r2SCAN+rVV10//rev-vdW-DF2 run on dissociation of adsorbed Al(N(CH3)2)2(Cp) into Al(N(CH3)2)2 and Cp, both adsorbed, on Al-terminated NiAl(100) (remark: the same calculation in rev-vdW-DF2 missed its lab check; an adsorbate's ring lies on the surface, and has nearly left its metal) finished: activation barrier relative to the adsorbed reactant = 1.20 eV
DD-PBE0 on HSE06 geometries run on diamond cubic Si, Co at an interstitial site (Co_{i}), charge 0, spin 1/2, about D3d symmetry, nucleus: Si with 4 Si at 2.36 to 2.37 Å, 3.52 Å from the atom with the most spin, mean of 2 alike (remark: not HSE06's ground state; the isotropic part lacks core polarization) finished: ²⁹Si isotropic hyperfine coupling constant = -9.62 MHz, A_dip(²⁹Si) (A∥ = A_iso + 2A_dip) = -0.48 MHz
r2SCAN+rVV10 run on α-cristobalite SiO2(101) surface with 4.9 single silanol groups per nm², C atom (in C6H16O4V; bonded to 3 H and C; one of 4 alike) of the adsorbed product of the step O-VO(OiPr)2* + H2O → O-V(OH)2(OiPr)2* (earlier: VO(OiPr)3 binds at O-H and loses OiPr as iPrOH), surface concentration Γ = 0.61 nm⁻² (remark: the product may have lower forms) finished: r(C-H) = 1.09 Å, carbon–carbon bond length = 1.51 Å, height h above the top non-H atom of the adsorbate-free slab = 1.3 Å
r2SCAN+rVV10 run on monoclinic HfO2(001) hydroxylated to 7.6 bridged OH groups/nm², surface Hf atom (bonded to 6 O, and to Cl of the adsorbate; 1.1 Å below the adsorbate-free surface's top heavy atom) beside reacted HCl (split into Cl (on Hf) and H (on O)), surface concentration Γ = 0.95 nm⁻² (remark: other products may be lower) finished: smallest bonded Hf–O distance = 2.05 Å, maximum bond distance r_max(Hf–O) = 2.25 Å, bond length between surface Hf and adsorbate Cl = 2.58 Å
dielectric-dependent r2SCAN hybrid on r2SCAN geometries run on SiC (F-43m), N on Si's site at the C core of the 30° Shockley partial, Burgers vector 1/6⟨112⟩, line along ⟨110⟩, glide plane (111), core structure: glide set, with its core atoms paired along the line, one defect per 12.3 Å of line (remark: the same calculation in r2SCAN missed its lab check in Si) finished: defect–dislocation binding energy at midgap EF, q = 0 at the core and q = +1 in the bulk, positive for attraction = 1.34 eV
HISS run on zinc-blende GaSb (F-43m, No. 216), Ga-on-Sb antisite defect (Ga_{Sb}), net spin moment: 0 μB for charge 0, 1 μB for charge -1 (remark: the spin is unsure; from an extrapolated curve; such barriers missed their lab check, and real ones can be far lower) finished: Eb,n (classical, CC diagram, q = 0 before capture) = 0.03 eV, classical h⁺ capture barrier (CCD curve crossing, q_initial = -1) = 0.01 eV
r2SCAN with semicore states run on a-GaZnO (Ga:Zn = 1:2), Zn atom (bonded to 4 O at 1.89 to 2.15 Å), sample 7, generated by quenching, no defect introduced (remark: such values missed their lab check; a learned potential made the glass) finished: ⁶⁷Zn C_Q = 28.2 MHz
LAK on r2SCAN geometries run on amorphous In-Zn oxide (In:Zn = 1:1), Zn atom (bonded to 3 O; to 4 O without the defect; 1.95 Å from the defect) at an O vacancy (charge 0; the missing O was bonded to 1 In and 3 Zn; nearest metals In at 1.5 Å, Zn at 1.9 Å, Zn at 2.2 Å, Zn at 2.9 Å and Zn at 3.3 Å) (remark: such values missed their lab check; a learned potential made the glass) finished: ⁶⁷Zn C_Q = -29.2 MHz
r2SCAN ΔSCF run on wurtzite AlN (P63mc), Y on Al's site next to a vacancy of N, charge +1, atom: N with 3 Al at 1.87 Å and 1 Y at 2.19 Å, 2.2 Å from the defect (remark: such values missed their lab check) finished: N 1s core-level shift (CLS) referenced to the ideal bulk crystal = 0.02 eV, initial-state term of ΔEB(N 1s) (defective minus perfect crystal) = 0.19 eV, final-state contribution to the N 1s core-level shift relative to the perfect crystal = -0.17 eV
r2SCAN run on amorphous In-Zn oxide (In:Zn = 1:3), O atom (bonded to 1 In and 3 Zn; 2.62 Å from the defect) at an O vacancy with one H 2.1 Å away (charge -1; as H on metal; the missing O was bonded to 2 In and 2 Zn; the metals nearest to the vacant site are Zn at 1.7 Å, In at 2.0 Å, Zn at 2.3 Å, In at 2.6 Å and Zn at 2.6 Å) (remark: not checked against measurements; a learned potential made the glass; it may ionize in a larger cell; metals trap two of the electrons, and in HSE06 such forms are almost never as stable as charge +1; without the cell's charged background, about 0.2 eV higher per unit of positive charge; with the core hole its sign may differ) finished: O 1s XPS binding energy shift (initial-state approximation) referenced to the mean of all O sites in the defect-free film = 0.24 eV, initial-state ΔBE(O 1s) vs. the same atom without the defect = -0.35 eV
RPBE//rev-vdW-DF2 run on NiCp adsorbed on Ni/Si-terminated NiSi(111) precovered with 10.4 O per nm², slab area 1.16 × 10⁻¹⁴ cm² per cell (remark: the same calculation in rev-vdW-DF2 missed its lab check on clean surfaces; the layer has a lower arrangement that the search missed; the search may have missed a lower arrangement of the layer; may include a further rebuilding of the surface) finished: formation energy relative to Ni(s), CH4(g) and H2(g) = 6.58 eV, ΔΔE_ads vs. clean surface (positive = weaker binding) = 1.22 eV
r2SCAN+rVV10 run on hydroxylated m-ZrO2(-111) (4.5 bridging OH nm⁻²), reaction O-H* + (O)2Zr(NEtMe)2* → (O)3Zr(NEtMe)* + HNEtMe (later ligand exchange; following O-H* + Zr(NEtMe)4 → O-Zr(NEtMe)3* + HNEtMe and then O-H* + O-Zr(NEtMe)3* → (O)2Zr(NEtMe)2* + HNEtMe; the grafted Zr is bonded to four O of the surface), simulation box cross-sectional area: 1.33 nm2 finished: zero-point correction to the activation barrier (from an intermediate) = -0.09 eV
r2SCAN run on As at the Σ5 (310)[001] symmetric tilt grain boundary in bcc Mo, substituting for Mo 2.1 Å from the boundary plane, one solute atom per 0.78 nm² (remark: this method missed its lab check) finished: E_seg vs. substitutional solute in bulk Mo (E_seg < 0: segregation favored) = -0.45 eV
transition-state theory with Eckart tunneling on r2SCAN-D4//ωB97X-D3(BJ) run on reaction of In(CH3)3 with HBr to form In(CH3)2Br and CH4 in the gas phase (remark: the same calculation in ωB97M-V missed its lab check on rates) finished: common logarithm of the high-pressure limiting rate coefficient in cm³ molecule⁻¹ s⁻¹ at 100 °C = -11.7, common logarithm of the high-pressure limiting rate coefficient in cm³ molecule⁻¹ s⁻¹ at 200 °C = -12.0, common logarithm of the high-pressure limiting rate coefficient in cm³ molecule⁻¹ s⁻¹ at 300 °C = -12.2, common logarithm of the high-pressure limiting rate coefficient in cm³ molecule⁻¹ s⁻¹ at 400 °C = -12.3
PBEsol run on β-Si3N4(0001) (NH2: 6.0 nm⁻², NH: 6.0 nm⁻²), band of the Si-N stretch of NH2 bonded to Si (2 modes per cell) at the reacting site before the step N-H* + SiH3(NiPr2) → N-SiH3* + HNiPr2, computational cell 1.5 nm² in area (remark: not checked against measurements; rough, from few k-points) finished: per-cell infrared absorption intensity summed over x and y in the surface plane = 210 km/mol
PBEsol on rescaled r2SCAN geometries run on NTi2 (P4_2/mnm, No. 136), B at an interstitial site (B_{i}), minimum-energy position, for B2H6 decomposing to dissolved B and free H2 (remark: not checked against measurements) finished: E_sol (no ZPE) = 0.61 eV, dissolution energy with r2SCAN zero-point correction = 0.29 eV
harmonic transition-state theory on RPBE//rev-vdW-DF2 run on reaction TiCpCl3* + H* → TiCpCl2* + HCl* on Al-terminated γ-TiAl(110) precovered with 6.6 H per nm², slab area 1.37 × 10⁻¹⁴ cm² per cell (remark: the layer rearranges into a lower form than its reference; the layer has a lower arrangement that the search missed; the path's real top is probably higher; only an estimate, as no saddle converged; may be too fast, as any rise to the separated fragments isn't counted) finished: base-10 logarithm of the per-site forward rate constant in s⁻¹ at 200 °C and unit coverages = -1.8, base-10 logarithm of the per-site forward rate constant in s⁻¹ at 300 °C and unit coverages = 1.1, base-10 logarithm of the per-site forward rate constant in s⁻¹ at 400 °C and unit coverages = 3.2
LAK on r2SCAN geometries run on amorphous phase of In-Ga-Zn-O with 2:1:3 cation stoichiometry, O atom (bonded to 4 In; 3.71 Å from the defect) at interstitial H (charge -1; as a hydroxyl; nearest metals In at 2.3 Å, In at 2.5 Å, Zn at 2.5 Å, Zn at 2.6 Å and Zn at 2.7 Å) (remark: such values missed their lab check; a learned potential made the glass; metals trap two of the electrons, and in HSE06 such forms are almost never as stable as charge +1) finished: electric quadrupole coupling constant C_Q of the O-17 nucleus = -1.26 MHz
r2SCAN with HSE06 band edges run on rhombohedral BaO3Ti (R3m, No. 160), Rh at the Ti position (Rh_{Ti}) (remark: a charge may not be stable; such peaks were too low in GaN) finished: peak emission energy Eem for electron capture at charge 0 (if radiative) = 1.64 eV
r2SCAN on HSE06 geometries run on C (Fd-3m), O on C's site next to O on C's site, charge -1, spin 1/2, about Cs symmetry, nucleus: C with 3 C at 1.46 to 1.47 Å, 4.36 Å from the atom with the most spin (remark: in a test radical the isotropic part was over 25% off the all-electron value) finished: isotropic ¹³C hyperfine coupling constant = 30.4 MHz, b(¹³C) (where A∥ = a + 2b) = 9.97 MHz
r2SCAN run on amorphous InGaZnO4, In atom (bonded to 6 O; 3.98 Å from the defect) at an O vacancy holding one H (charge -1; as H on metal; the missing O was bonded to 1 In, 2 Ga and 1 Zn; nearest metals Zn at 1.9 Å, Ga at 1.9 Å, In at 2.5 Å, Ga at 2.9 Å and Ga at 3.1 Å) (remark: such values missed their lab check, which had only other elements; a learned potential made the glass; it may ionize in a larger cell; metals trap two of the electrons, and in HSE06 such forms are almost never as stable as charge +1; includes a lasting rearrangement of the glass) finished: quadrupole coupling constant C_Q of ¹¹⁵In = 166 MHz, η (EFG) = 0.88
r2SCAN run on 2H-WS2 (P63/mmc), C on S's site, net spin 0 μB at charge 0 and 1 μB at charge -1 finished: mass-weighted displacement ΔQ between charge states 0 and -1 = 0.73 amu^½ Å, peak atomic displacement for the 0/-1 charge-state pair = 0.09 Å
LAK on r2SCAN geometries run on a-InGaO (In:Ga = 2:1), O atom (bonded to 2 In and 2 Ga at 1.89 to 2.31 Å), sample 6, generated by quenching, no defect introduced (remark: such values missed their lab check; a learned potential made the glass) finished: electric quadrupole coupling constant C_Q of the O-17 nucleus = 2.31 MHz
HSE06 ΔSCF on r2SCAN+rVV10 geometries run on hydroxylated α-Al2O3(1-102), with 4.1 terminal OH and 4.1 bridging OH per nm², Si atom (in ClH2Si; bonded to 2 H and Cl, and to O of the surface) of reacted SiH2Cl2 (split into ClH2Si (on O) and Cl (on Al)), coverage 0.82 per nm² (remark: not checked against measurements; other products may be lower) finished: ΔBE(Si 2p3/2) vs. Si bonded to 2 H and 2 Cl in SiH2Cl2(g) = -0.61 eV